Calculated properties

Crystal	Space group	Theory	Result
SrCuSn₃ intermetallic	I4mm, No. 107	r²SCAN	Sr-4d N(E_F) per eV per Sr atom 0.15; Cu-3d N(E_F) per eV per Cu atom 0.069; Sn-5s N(E_F) per eV per Sn atom 0.057; Sn-5p N(E_F) per eV per Sn atom 0.26
Ba₂Pd₆AgSi (barium palladium silver silicide)	C2/m, No. 12	r²SCAN	mean atomic volume 22 Å³ per atom
Sr₂PtN₂ (strontium platinum nitride)	I4/mmm, No. 139	r²SCAN	conduction-band density-of-states effective mass 2.9 mₑ; effective conduction band density of states (300 K) 1.3e+20 per cm³; energy difference from the first conduction band to the next with the same spin 0.14 eV; m_h 0.71 mₑ; effective hole mass for density of states calculations 1.4 mₑ; effective DOS N_v (T = 300 K) 4.1e+19 per cm³
CaCoSi₂O₆ pyroxene	-	r2SCAN+U	mean local plus induced spin moment per Co atom 3 μ_B
ScMg₂Ag₃ intermetallic	P4/mmm, No. 123	r²SCAN	lightness in the CIE L*a*b* color space 82; CIE a* 2; b* (CIELAB color) 9; C*_ab 10
LaCr₆S₈ (lanthanum chromium sulfide)	R3̄, No. 148	r²SCAN	elastic modulus c15 1.3 GPa
KLiP₂O₆	C2/c, No. 15	r2SCAN shifted to the HSE06 gap	long-wavelength refractive index 1.51; electronic contribution to the dielectric constant 2.29; index of refraction at 589 nm 1.52; optical birefringence (λ → ∞) 0.013; birefringence (λ = 589 nm) 0.013; Abbe number (ν_d) 84
Na₅Li₄Ti₅O₁₄ (sodium lithium titanium oxide)	P1, No. 1	r2SCAN+U	valence band edge splitting ΔE_v between spin channels 2.77 eV; opposite-spin conduction band edge above the CBM 0.02 eV
V5W4Ru	P4/mmm	r²SCAN	average QTAIM atomic volume of V 10.0 Å3; average QTAIM atomic volume of W 18.5 Å3; average QTAIM atomic volume of Ru 18.3 Å3
Zr₃O₃N₂	Cm, No. 8	r²SCAN	compression modulus 184 GPa
NiRhAs (nickel rhodium arsenide)	P4/nmm, No. 129	r²SCAN	Fermi-level density of states 0.14 per eV per atom
ZrTa₅C₅ (zirconium tantalum carbide)	C2/m, No. 12	r²SCAN	compression modulus 286 GPa
Mg₇Ag₂Au₂ intermetallic	Imm2, No. 44	r²SCAN	plasma energy 5.83 eV; rms band velocity at the Fermi level 8.90 ×10⁵ m/s; figure of merit ρ_0λ 13.8 ×10⁻¹⁶ Ω m²; smallest intraband plasma frequency 5.25 eV; max. plasma freq. 6.66 eV; resistivity scaling figure of merit ρλ for the best axis 11.6 ×10⁻¹⁶ Ω m²
RbTlHg₂Se₄ (rubidium thallium mercury selenide)	I222, No. 23	r2SCAN+rVV10	energy separation between the two highest valence bands 0.09 eV
Cs₃Sc₂NpTe₆ (cesium scandium neptunium telluride)	C2/m, No. 12	r2SCAN+rVV10	electron m* at 6° relative to the c axis 0.84 mₑ; effective mass of electrons in the plane perpendicular to that direction 0.59 mₑ
ZrPdAs (zirconium palladium arsenide)	Pmmn, No. 59	r²SCAN	As 4p orbital occupancy per atom 3.7; DOS-weighted average of E − E_F over occupied As 4p states -4.75 eV
Na2NbOF5	Cm	r²SCAN	energy separation between the two highest valence bands 0.08 eV
AlB2-type ThNi₂	-	r²SCAN	Bader partial charge averaged over Th sites 1.63 e; Bader partial charge averaged over Ni sites -0.82 e
CsRbSe₃ (cesium rubidium selenide)	Cmc2₁, No. 36	r2SCAN+rVV10	average electron effective mass 0.55 mₑ
MoFeB2	Amm2	r²SCAN	formation energy from the elements -0.3 eV atom⁻¹
GdSi	Pnma	r²SCAN	average QTAIM atomic volume of Gd 19.6 Å3; average QTAIM atomic volume of Si 25.1 Å3
MgSn4Te5	R-3m	r2SCAN+rVV10	compression modulus 48 GPa
Sb2AsP	Cm	r2SCAN+rVV10 shifted to the HSE06 gap	long-wavelength refractive index 4.46; electronic contribution to the dielectric constant 19.9; index of refraction at 589 nm 5.06; optical birefringence (λ → ∞) 0.433; birefringence (λ = 589 nm) 1.598; absorption threshold for vertical transitions at α = 1 μm⁻¹ 0.61 eV
Cs₃Sr₂PbBr₉ (cesium strontium lead bromide)	P3̄m1, No. 164	r2SCAN shifted to the HSE06 gap + spin-orbit coupling	long-wavelength refractive index 1.77; electronic contribution to the dielectric constant 3.13; index of refraction at 589 nm 1.82; optical birefringence (λ → ∞) 0.001; birefringence (λ = 589 nm) 0.001; Abbe number (ν_d) 22
ordered In₀.₅Al₀.₅F₃	P3̄1c, No. 163	r²SCAN	energy above hull (E_hull) 10 meV atom⁻¹; atomisation energy per atom 4.74 eV atom⁻¹; D_calc 4.42 g/cm3
Ca₃AlBi₃ intermetallic	Cmce, No. 64	r2SCAN+rVV10	mean atomic volume 32 Å³ per atom
V₃MoAl intermetallic	P1̄, No. 2	r²SCAN	closest V–Mo contact distance 2.49 Å; smallest vanadium–vanadium separation d_min 2.53 Å; closest V–Al contact distance 2.60 Å
CsMgTiF₆ (cesium magnesium titanium fluoride)	Imma, No. 74	r2SCAN+U	spontaneous magnetization 0.082 T
Pt₄Sn₅ intermetallic	P6₃/mmc, No. 194	r²SCAN	Bader partial charge averaged over Pt sites -1.03 e; Bader partial charge averaged over Sn sites 0.82 e
Li2AgAsO4	I-42m	r²SCAN	ab-plane effective electron mass 0.40 mₑ; electron effective mass along the c axis 0.41 mₑ
TlAgZnF6	P-31c	r²SCAN	hole eff. mass (ab plane) 5.2 mₑ; m_h* (∥ c) 4.9 mₑ
ScTaNi4Al2	P4/mmm	r²SCAN	V_zz(Sc) -0.40 ×10²¹ V/m²; η of the EFG at Sc 0.00; Sc quadrupolar coupling constant C_Q (absolute value) 2.11 MHz; highest ν_NQR(Sc) 0.451 MHz; V_zz(Ta) 1.02 ×10²¹ V/m²; η of the EFG at Ta 0.00